| Compound | Symmetry | Method | DOS at the Fermi level [per eV per atom] |
|---|---|---|---|
| Ca3 Y1 | P6̄m2 | r2SCAN | 0.52 |